First-principles data

2H-MoS2 (P63/mmc), interstitial H / DD-RSH-CAM (remark: a charge may not be stable; not checked against measurements) / donor level (1+/0) below Ec 0.45 eV / acceptor level (0/1-) below Ec 0.22 eV
hafnon (hafnium orthosilicate), Ti_Hf-P_Si pair, q = -3, S = 1, approximate C1 symmetry / PBEsol on HSE06 geometries / total spin population on the Hf atoms 0.10 electrons / total spin population on the O atoms 0.27 electrons / total spin population on the P atoms 0.02 electrons / total spin population on the Si atoms 0.03 electrons / total spin population on the Ti atoms 1.58 electrons
SiF3-NHSiH3 + HF reaction in water (Si–N bond breaking, silicon nitride cluster model), extra explicit waters: 6, etchant: 1 M, mechanism: associative / ωB97M-V/SMD//B3LYP-D4 (remark: this method missed its lab check; the change with temperature is unreliable; ωB97M-V's Si-N barriers are far below those from measured etch rates) / Gibbs free energy barrier at 80 °C (largest rise from the reactants or any preceding minimum) 46.4 kJ mol⁻¹ / log10 of the Eyring rate constant per bond (s⁻¹) at 80 °C and 1 M etchant 6.0
second transition state in the aqueous cleavage of the Si-Si bond of SiH2F-SiH3 (a cluster model of silicon) by HF2⁻ with NH4⁺, 3 further explicit waters, etchant at 1 mol/L, its parts already together, associative path; at this point: Si-Si breaks / ωB97M-V/SMD//B3LYP-D4 / bond order (Wiberg) of the Si–Si linkage to the departing fragment 0.26 / central Si atomic charge (IAO) 1.40 e / IAO-derived partial atomic charge on the Si being displaced -0.21 e
C on O's site with added H near the interface of amorphous Al2O3 on bixbyite In2O3(001), 6.2 Å into the bixbyite In2O3 from interface 1 / hybrid DFT (HSE06) (remark: one site in one model) / net magnetic moment (spin only) in charge state +3 0.00 μB
CNH2* → CNH* + H* on the Si-terminated Mo5Si3(110) surface / r2SCAN+rVV10//rev-vdW-DF2 (remark: not checked against measurements) / reaction energy with each species adsorbed separately 0.38 eV
polar orthorhombic (Pca21) HfO2 with Lu on 6.25% of the cation sites and compensating vacancies on 1.56% of the O sites, epitaxial constraint: polar phase (111), biaxial strain 0%, orientation of lowest energy for this phase, 1 SQS, Hf30Lu2O63 / DFT-PBEsol (remark: not checked against measurements) / shortest edge length of the pseudo-cubic unit cell 5.028 angstrom / intermediate pseudo-cubic cell parameter 5.073 angstrom / longest pseudocubic axis 5.232 angstrom
amorphous mixed oxide of indium, gallium and zinc in the atomic proportions 1:1:4, O atom (bonded to 2 In, 1 Ga and 1 Zn; 3.94 Å from the defect) at an O vacancy holding one H (charge -1; as H on metal; the missing O was bonded to 1 Ga and 2 Zn; nearest metals Zn at 1.4 Å, Ga at 1.8 Å, Zn at 2.0 Å, Zn at 3.4 Å and In at 3.6 Å) / LAK on r2SCAN geometries (remark: such values missed their lab check; a learned potential made the glass; it may ionize in a larger cell; metals trap two of the electrons, and in HSE06 such forms are almost never as stable as charge +1) / ¹⁷O quadrupole coupling constant (C_Q) 3.43 MHz